Computed values

RPA@r2SCAN run on NbPd2Ti [P4/mmm] finished: E_form = -0.40 eV atom⁻¹
r2SCAN+D3(BJ) run on Li2O3Pt [C2/m], under an applied pressure of 10 GPa (remark: without LO-TO splitting) finished: top zone-centre optical mode = 649 cm⁻¹